Computed values

Ti₃HfCN₂ (Imm2) by PBEsol => incompressibility 227 GPa
B₃N₂P (I-4m2), -2.4% strain applied along the [110] axis by GAM => cell volume per atom 7.6 Å³/atom
BiMgPbH (P4/nmm) by LDA (remark: doubtful: it includes the strain energy of another functional's geometry) => E_form 0.04 eV atom⁻¹
PtTiSi (P6₃mc) by TPSS => cell volume per atom 15.1 Å³/atom
KRbCs₂H₄ (P4/mmm) by LDA (remark: doubtful: the cell and its end members may not have kept one structure) => Rb₃KH₄–Cs₃KH₄ mixing energy (Pm-3m endmembers as reference) 8.493 meV/atom
MgRbH₂F (P4/mmm), +1.5% strain applied along the [110] axis by PBEsol (remark: without LO-TO splitting) => ω_max(Γ) 1068 cm^-1
AlInMgTe₄ (I-4) by HSE06 => calculated band gap 2.35 eV
RbKPb2Sb2 (P4mm) by vdW-DF-cx => cell volume per atom 39.7 Å³/atom
Mg₂Be₂Se₃Te (R3m) by N12 => calculated direct band gap 1.128 eV
L11 CuNi (R-3m) by r²SCAN => minimum optical phonon frequency ω_min at the Γ point (imaginary modes negative) 136.2 cm^-1
InGa3P2Sb2 (P-4m2), -3% biaxial strain in the (001) plane, other dimensions held by HSE06 => calculated direct band gap 0.953 eV, strain energy 22.75 meV/atom, direction-averaged in-plane stress σ_ip (positive for tension) -5.029 GPa
ZrSSe (Pmn2₁), in the TiSSe lattice by rVV10 (remark: without LO-TO splitting) => ω_max(Γ) 350 cm^-1
BiLi₄K₂Sb (Pmm2), -2.25% [001] uniaxial strain, lateral dimensions fixed by HSE06 => minimum optical phonon frequency ω_min at the Γ point (imaginary modes negative) 64.88 cm^-1
MnAgO₂ (P2/c) by r²SCAN (remark: doubtful) => frequency of the highest optical mode at Γ in the computed cell 653.9 cm^-1
GaCo₃Sc₂ (R-3m), at 10 GPa by PBEsol => cell volume per atom 12.9 Å³/atom
BaTiP2 (C2/m) by PBEsol => DOS within ~0.4 eV of E_F 0.341 states/eV per atom